Computed values

With DFT-r2SCAN, we obtain for the recoil ejection of GeCl from the surface of chlorine-terminated Si0.5Ge0.5 (100) in the 2×1 reconstruction with singly capped dimer atoms (kick along the outward normal to the group GeCl as a whole, which has 1 Ge-Ge and 2 Ge-Si bonds to the surface and whose Ge lies 2.07 Å below the highest atom, 1.22 nm² cell at 0 K) a length of its Ge-Ge bond to the surface (before the kick) of 2.44 Å, a mean length of its Ge-Si bonds to the surface (before the kick) of 2.44 Å, a Ge-Cl bond length within the group (before the kick) of 2.17 Å and an initial net Bader charge of the group of -0.20 e.